{"compound": "MgHgZn6S8", "space_group": "P3m1, no. 156", "method": "PET-MAD-S 1.6 (machine-learned potential)", "min. optical phonon freq. at Γ (imag. as negative) [1/cm]": 19.15}
{"compound": "alpha-HFeO2", "system": "under uniaxial strain of +0.5% in the [100] direction", "method": "PBE", "net magnetization [Bohr magnetons per atom]": 0.00}
{"compound": "BeCoCrO4", "space_group": "Pnma, no. 62", "method": "PBE+U", "max. atomic spin moment ms [μ_B]": 2.960}
{"compound": "paraelectric lithium tantalate", "system": "(0001) in-plane biaxial strain of +3%", "method": "r²SCAN", "a-axis lattice constant [Å]": 5.343, "lattice parameter c [Å]": 13.42, "density [g/cm3]": 7.085, "avg. NN distance rNN [Å]": 2.012, "shortest Ta nearest-neighbour distance [Å]": 1.996, "longest center-to-vertex distance in the Ta coordination polyhedron [Å]": 1.996, "experiment": "unstrained LiTaO3 (trigonal (3m), R3c): density = 7.46 g/cm³ (single crystal); unstrained LiTaO3 (trigonal, R-3c): a = 5.22, c = 13.763 Å"}
{"compound": "TiSi3C4", "space_group": "P3m1, no. 156", "method": "MACE-MPA-0 (machine-learned potential)", "min. optical phonon freq. at Γ (imag. as negative) [1/cm]": 61.16}
{"compound": "Pt3PdSi4", "space_group": "Pm, no. 6", "system": "(010) in-plane biaxial strain of +1.5%", "method": "LDA", "density of states within about 0.2 eV of the Fermi energy [states/eV per atom]": 0.246, "energy relative to the unstrained structure [meV atom⁻¹]": 4.272, "average in-plane stress (σxx + σyy)/2 (tensile > 0) [GPa]": 3.103}
{"compound": "lead hafnate", "space_group": "P4mm, no. 99", "method": "PBEsol", "density [g/cm3]": 10.28, "avg. NN distance rNN [Å]": 2.134, "a-axis lattice constant [Å]": 4.097, "average distance from the Hf site to its 5 nearest neighbors [Å]": 2.048}
{"compound": "ordered In0.6Al0.4As", "space_group": "Cm, no. 8", "system": "(100) in-plane biaxial strain of +1.5%", "method": "PBE", "energy relative to the unstrained structure [meV atom⁻¹]": 4.033, "average in-plane stress (σxx + σyy)/2 (tensile > 0) [GPa]": 1.581}